{"formula": "CoRu", "case": "(001) film, about 12 Å thick", "xc": "GGA-PBEsol", "magnetization M [μ_B/atom]": 0.39}
{"formula": "LiGd3Ag4", "sg": "Im-3m", "xc": "GGA-PBEsol", "magnetization M [μ_B/atom]": 2.77}